Calculated properties

Li<sub>2</sub>Mg<sub>3</sub>CdSc<sub>2</sub>Te<sub>8</sub> (space group #5); r²SCANh (remark: doubtful: it includes the strain energy of another functional's geometry); energy of mixing from LiCd2ScTe4 and LiMg2ScTe4 in the I-42m structure 0.074 meV/atom